Q: What does HSE06 give for a neutral O interstitial in Pd3In2S2 (space group R-3m) (28-atom cell)?
A: The near-Fermi-level density of states (DOS, window half-width ≈ 0.4 eV) is 0.294 states/eV per atom.

Task: estimate the PBEsol result for a Cl substitutional on F (1-fold site) in monoclinic cesium tetrafluoroantimonate(III) (space group C2, no. 5) (1 in 16).
Answer: ΔE$_{sub}$ 2.0 eV